single F-for-O substitution in an amorphous InGaZnO4 model obtained by cooling at 270 K ps⁻¹, first coordination shell of the O site before defect formation: Ga 1.88 Å, In 2.18 Å, Ga 2.22 Å, In 2.30 Å by HSE06 (remark: a learned potential made the glass; not checked against measurements; one site in one model; may include the glass's own relaxation; includes a lasting rearrangement of the glass) -> transition level below conduction band (+1/-1) -0.03 eV
amorphous indium gallium oxide (1:5 In:Ga) with one O replaced by N, at the position of a host O atom formerly bound to Ga (1.84 Å), Ga (1.85 Å) and Ga (2.14 Å) by DD-PBE0 (remark: a learned potential made the glass; not checked against measurements, and a related check on crystals missed; a single hole may be bound too weakly; one site in one model) -> transition level below conduction band (+1/0) 1.59 eV, transition level below conduction band (0/-1) 1.13 eV, transition level above valence band (+1/0) 2.81 eV, transition level above valence band (0/-1) 3.27 eV